| Compound | Symmetry | System | Functional | Remark | Result |
|---|---|---|---|---|---|
| reaction TiCpCl3* → TiCpCl2* + Cl* on Al-terminated Al3Ti(110) precovered with 17.1 Al per nm² | - | A = 1.4 nm² | harmonic transition-state theory on optB88-vdW//rev-vdW-DF2 | the same calculation in rev-vdW-DF2 missed its lab check on clean surfaces' barriers; the path may rise further; only an estimate, as no saddle converged; may be too fast, as any rise to the separated fragments isn't counted | log10 k_fwd (s⁻¹) at 200 °C 10.2; log10 k_fwd (s⁻¹) at 300 °C 10.6; log10 k_fwd (s⁻¹) at 400 °C 10.9; reactive sticking coefficient at 300 °C (log10) 0.0 |
| bare (111)-oriented Ir | - | band of the C-H stretch of CH3 bonded to C (the lower in wavenumber of 2 such; one mode per cell) at the reacting site after the step Pt(MeCp)Me3 → Pt(MeCp)Me2* + Me*, simulation cell of 1.0 nm² | rev-vdW-DF2 | not checked against measurements; other bonds also changed, which the equation doesn't show; the product may have lower forms | surface-normal component of the infrared intensity per cell 0.0 km/mol |
| 3C-SiC (F-43m) with Tl on 6.25% of the Si sites (3.0×10²¹ cm⁻³) | - | periodic array of neutral dopants, at the undoped r2SCAN lattice | r2SCAN | not checked against measurements | mean linear strain ε_lin if the fixed-cell constraint were released 1.233 %; doping-induced linear strain coefficient β (ε = βN) 4.08 Å^3; theoretical E_g(strained) − E_g(unstrained) for the dopant-induced lattice strain alone 0.024 eV |
| HfO2(-111) (monoclinic, clean surface) | - | C atom (bonded to 3 H and N; C-N 1.45 Å; one of 7 alike) of intact adsorbed Zr(NMe2)4, surface coverage 0.76 nm⁻² | r2SCAN ΔSCF on r2SCAN+rVV10 geometries | its lab check passed, but had no case like this | binding energy E_b of the carbon 1s level with respect to the vacuum level of the surface without adsorbates (calibrated to one measured line) 290.59 eV |
| ZrN | Fm-3m | under equibiaxial tensile strain in the (111) plane, relaxed along the normal | r2SCAN | past the first instability in r2SCAN | strain along the plane normal under 20% biaxial strain -34.6 % |
| reaction MoF5(g) + 27/4 SiH2I2(g) → MoSi2(s) + 1/4 SiF4(g) + 4 SiFI3(g) + 1/2 SiHI3(g) + 13/2 H2(g) | - | - | optB88-vdW//rev-vdW-DF2 | this method missed its lab check, putting depositions too far uphill | reaction energy without zero-point or thermal corrections -6.58 eV; Gibbs reaction energy at 200 °C, all gases at 1 bar each -7.84 eV; Gibbs reaction energy at 300 °C, all gases at 1 bar each -8.07 eV; Gibbs reaction energy at 400 °C, all gases at 1 bar each -8.31 eV |
| HfO2/SiO2 bilayer on (001)-oriented Si0.75Ge0.25 epitaxially strained to the Si lattice | - | Si atom (bonded to 1 H at 1.49 Å, 2 Si at 2.35 Å and 1 Ge at 2.40 Å; bonded to the added H; 1.5 Å into the Si0.75Ge0.25 from the Si0.75Ge0.25/SiO2 interface at the channel's upper face) at a Si vacancy with added H (charge -1; 2.6 Å into the Si0.75Ge0.25 from the Si0.75Ge0.25/SiO2 interface at the channel's upper face) in a stack | HSE06 ΔSCF | atoms' shifts narrowly missed their lab check; one small model of the interface; the alloy is an ordered stand-in; the frozen core made Si's shifts 12% too large in test molecules | defect-induced shift in the Si 2p binding energy of the same atom -0.32 eV |
| cubic Y2O3 | Ia-3 | N_O-Si_Y associate, charge -2, on the Y site with 6 O at 2.25 to 2.33 Å, atom: N with 1 Si at 1.72 Å and 3 Y at 2.33 to 2.40 Å, part of the defect | HSE06 ΔSCF on r2SCAN geometries | such values missed their lab check | N 1s BE shift referenced to the nitrogen-on-oxygen defect with charge -1 0.55 eV |
| (2×1)-reconstructed Ge(100) surface with each dimer atom capped by one H | - | N atom (in C6H18N3Ti; bonded to 2 C and Ti; one of 3 alike) of the adsorbed product of the step Ge-H* + Ti(NMe2)4 → Ge-Ti(NMe2)3* + HNMe2, surface coverage 0.78 nm⁻² | PBEsol ΔSCF on r2SCAN+rVV10 geometries | its lab check passed, but had no case like this; the product may have lower forms | binding energy E_b of the nitrogen 1s level with respect to the vacuum level of the surface without adsorbates (calibrated to one measured line) 403.04 eV |
| Ti-site co-substituted α-PbO2-type TiO2 (1 Sc + 1 V, 16-f.u. cell) | - | most stable configuration found, fully relaxed cell | PBEsol | the same calculation in r2SCAN+rVV10 missed its lab check; these methods wrongly put other TiO2 phases below rutile; the α-PbO2-type cell's phonons weren't tested | E_rel (rutile reference) -24.6 meV per formula unit |
| wurtzite GaN | - | Be_i, charge +2, atom: N with 1 Be at 1.68 Å and 4 Ga at 2.03 to 2.10 Å, 1.7 Å from the defect | HSE06 ΔSCF on r2SCAN geometries | such values missed their lab check | N 1s core-level shift (CLS) referenced to the ideal bulk crystal 1.44 eV |
| AlH2Cl(ads) → AlHCl(ads) + H(ads) on Al/Cu-terminated η2-CuAl(001) in the b < c < a axis setting | - | - | rev-vdW-DF2 | this method missed its lab check | activation energy from the adsorbed reactant 0.70 eV; E_a,app (from the gas-phase reactant) -1.40 eV |
| 3C-SiC | - | Cu_Si, spin magnetic moments of 2 and 1 μB in charge states -1 and -2, respectively | DD-r2SCAN | the spin is unsure; from an extrapolated curve; such barriers missed their lab check, and real ones can be far lower | height of the crossing point above the initial-state minimum in the configuration coordinate diagram, electron capture at q = -1 0.04 eV |
| gas-phase insertion MoHCp(CO)3 + SiF2 → Mo(SiHF2)Cp(CO)3 | - | - | r2SCAN-D4//ωB97X-D3(BJ) | the same calculation in ωB97M-V missed its lab check on activation energies; part of the path wasn't followed, so the barrier may be higher | H(TS) − ΣH(isolated reactants) at 298 K for the singlet path 69.2 kJ mol⁻¹ |
| initially clean Nb(110) after adsorption of 9.8 Br atoms per nm² | - | removal of one surface atom as Nb(g), cell area 0.92 nm² | RPBE//r2SCAN+rVV10 | not checked against measurements; an upper bound | lowest-energy removal cost among the sites examined, any ligands taken off the surface 5.80 eV |
| decomposition of surface-bound BHCl2 to surface-bound BHCl and chlorine adatom on Rh(100) | - | - | harmonic transition-state theory on rev-vdW-DF2 | this method missed its lab check on barriers; further bonds break past the saddle | log10 k_fwd (s⁻¹) at 200 °C 12.7; log10 k_fwd (s⁻¹) at 300 °C 12.7; log10 k_fwd (s⁻¹) at 400 °C 12.7; log10 of the reverse reaction rate per site in s⁻¹ at unit coverages and 300 °C 8.0; reactive sticking coefficient at 300 °C (log10) 0.0 |